Crystal	Case	Theory	Remark	Result
gaseous Ta(O)H2	name: dihydridooxotantalum	ωB97M-V//ωB97X-D3(BJ)	not checked against measurements; spin-contaminated	vertical electron affinity 1.02 eV
gaseous GeF2I2	name: difluorodiiodogermane	CCSD(T)//ωB97X-D3(BJ)	not checked against measurements; probably a little low, as the bonds to iodine come out too short	vertical electron affinity 0.99 eV; anion VDE 3.24 eV
gaseous MoBr	name: molybdenum monobromide	B2GP-PLYP-D3(BJ)//ωB97X-D3(BJ)	not checked against measurements	vertical electron affinity 1.02 eV; adiabatic electron affinity Eea 1.20 eV; anion VDE 1.35 eV
gaseous CdI2	name: cadmium diiodide	r2SCAN-D4//ωB97X-D3(BJ)	not checked against measurements; probably a little low, as the bonds to iodine come out too short	vertical electron affinity 0.73 eV; anion VDE 2.50 eV
gaseous ZnFI	name: fluoroiodozinc	PBE0-D3(BJ)//ωB97X-D3(BJ)	not checked against measurements; probably a little low, as the bonds to iodine come out too short	vertical electron affinity 0.44 eV; anion VDE 2.28 eV
gaseous IrHF	name: fluorohydridoiridium	ωB97M-V//ωB97X-D3(BJ)	not checked against measurements; a ground state's spin is unsure; not a one-electron transition, so may not be a spectrum's first strong band	vertical electron affinity 1.49 eV
gaseous Mo(MeCp)2	name: bis(methylcyclopentadienyl)molybdenum	PBE0-D3(BJ)//ωB97X-D3(BJ)	not checked against measurements	vertical electron affinity 0.23 eV; adiabatic electron affinity Eea 0.42 eV; anion VDE 0.56 eV
gaseous NiOI	name: iodooxonickel	ωB97M-V//ωB97X-D3(BJ)	not checked against measurements; probably a little low, as the bonds to iodine come out too short	vertical electron affinity 3.42 eV; anion VDE 3.48 eV